Simulation summary

compound; system; functional; remark; defect level (+1/0) above EV of a-InGa₃Zn₂O₈ [eV]
C replacing O, plus added H, near the interface of an amorphous Al₂O₃ layer on amorphous InGa₃Zn₂O₈; a-InGa₃Zn₂O₈ side of interface 1, d = 1.0 Å; r²SCAN; "one site in one model; one charge is only metastable; the glass itself may hold the carrier; the passivant doesn't stay bonded at the defect; includes a wider rearrangement of the stack; the same calculation in HSE06 missed its lab check"; 1.78